## Sn2Ge2SeTe3 in Pm, Sn-site Bi (8-fold site), substitution level 1/8
r2SCAN+rVV10 results
substitution energy: 0.84 eV

## NiZnS4 (010) surface in P21/c, 5.7 Å thin film
DFT-PBEsol results
surface formation energy: 0.33 J/m²

## In2GaSb3 in P3m1, neutral In monovacancy (site 1 of 2), supercell size: 24 atoms
DFT-r2SCAN results
average outward displacement of the defect's nearest neighbors: -0.324 angstrom
largest displacement magnitude among host-lattice atoms: 0.355 angstrom

## γ''-Ni3Nb in I4/mmm, (100) surface, 7.3 Å film
DFT-PBE results
vacuum work function: 4.52 eV

## Be2Cd2Se3Te in Pmm2
DFT-PBE results
mean atomic volume: 24.4 Å^3/atom

## CdZn5 in P-6m2, neutral Zn vacancy (site 2 of 3), 24-atom cell, Cd-rich
PET-OMAD-S (machine-learned potential) results
energy of formation: 0.32 eV

## Sc2AlIn3N6 (010) surface in C2/m, 9.5 Å thin film
DFT-PBE results
valence band maximum below the vacuum level: 3.78 eV

## Al2In2P2AsSb in Pmm2
PET-MAD-S 1.6+D3(BJ) (machine-learned potential) results
bulk elastic modulus: 64 GPa

## NbP in I41md, (110) surface, 8.2 Å film
DFT-PBEsol results
surface formation energy: 2.49 J/m²

## Mo2Se3Te in P3m1, Se-site Bi (site 3 of 3), (0001)-oriented, in-plane biaxial strain of -1.5%, 1 of 12 sites doped
PBE+D3(BJ) results
substitution energy: 2.00 eV

## B2 CoFe (110) surface in Pm-3m, 9.9 Å thin film
DFT-PBEsol results
mean nearest-neighbour distance: 2.386 angstrom
film thickness t from the outermost nuclear positions: 7.965 angstrom
smallest interatomic separation: 2.327 angstrom

## In2Ga2Se3Te in P3m1, neutral Te monovacancy, -3% biaxial epitaxial strain on (0001) (ordered-phase indexing), 32-atom simulation cell, elemental phases as reference
DFT (LDA) results
remark: doubtful: it includes the strain energy of another functional's geometry
energy of formation: 0.66 eV